DFT results

Within r²SCAN-D4//ωB97X-D3(BJ), the gas-phase ion-pair formation e⁻ + nacnac → CH3NC(CH3)CHC(CH3)N⁺ (rearranged) + CH3⁻ + e⁻ (parent molecule: the neutral radical of the N,N'-dimethyl-2,4-pentanediiminato ligand) (remark: not checked against measurements) is found to have a thermochemical reaction threshold ΔE(0 K) of 8.43 eV.